## CoLa2 [C2/m]
r2SCAN+rVV10 results
volume per atom: 27.7 Å3/atom

## GaCd2AgSe2S2 [Cm]
r2SCAN + spin-orbit coupling results
r2SCAN band gap with spin-orbit coupling: 0.42 eV

## HfTiPd2 [P4/mmm]
r²SCAN results
unsigned on-site spin magnetic moment (Ti, w/ SOC): 0.93 μ_B

## Pu2Br2F3 [C2/m]
r²SCAN results
formation energy relative to the convex hull: 35 meV per atom
E_coh per atom: 4.87 eV/atom
density: 8.37 g/cm^3
SOC-corrected formation energy: -3.115 eV/atom

## Co12Nb2P7 [P-6]
r²SCAN results
magnetization M: 0.47 Bohr magnetons per atom

## Y3Pt2Ge4 [C2/m]
r²SCAN results
ε_1 at 633 nm: 0.90
imaginary part of the dielectric function at 633 nm: 16

## SnS2 [P63/mmc]
r2SCAN+rVV10 results
remark: elastically unstable
elastic tensor component C11: 122 GPa
elastic tensor component C12: 29.9 GPa
elastic tensor component C13: 2.4 GPa
elastic tensor component C33: 22.7 GPa
elastic tensor component C44: -4.3 GPa

## PdLaBa2 [P4/nmm]
r²SCAN results
magnetization M: 0.02 Bohr magnetons per atom